Calculated properties

| Compound | Symmetry | System | Functional | Total aluminum spin population [electrons] | Total copper spin population [electrons] | Total gallium spin population [electrons] | Total oxygen spin population [electrons] |
|---|---|---|---|---|---|---|---|
| alpha-Al2O3 | R-3c | Ga on Al's site next to interstitial Cu, charge +2, spin 1/2, about C1 symmetry | r²SCAN on HSE06 geometries | 0.00 | 0.63 | 0.00 | 0.37 |